Crystal & System & Functional & Remark & Ir 4f7/2 BE (vs. E$_F$, one-point calibration to experiment) [eV] & Ir 4f7/2 core-level shift with respect to the substrate line [eV] \\
\hline
Ir(111), with a quarter layer of O in fcc hollows (2×2) & surface Ir atom (bonded to 9 Ir, and to C of the adsorbate; 1.1 Å below the adsorbate-free surface's top heavy atom) beside reacted CH2 (split into CH (on Ir and O) and H (on Ir)), coverage 0.98 per nm² & PBEsol ΔSCF on r2SCAN+rVV10 geometries & other products may be lower & 60.74 & -0.07 \\